{"formula": "Ni2CdTeO6", "sg": "R3, no. 146", "xc": "r2SCAN", "shear modulus G [GPa]": 63, "E [GPa]": 168}
{"formula": "WYSrNaO6", "sg": "P2_1, no. 4", "xc": "r2SCAN", "shear modulus G [GPa]": 61, "E [GPa]": 157}
{"formula": "LuSiB", "sg": "P-6m2, no. 187", "xc": "r2SCAN", "shear modulus G [GPa]": 117, "E [GPa]": 274}
{"formula": "SnZnAsP", "sg": "I2_12_12_1, no. 24", "xc": "r2SCAN+rVV10", "shear modulus G [GPa]": 39, "E [GPa]": 99}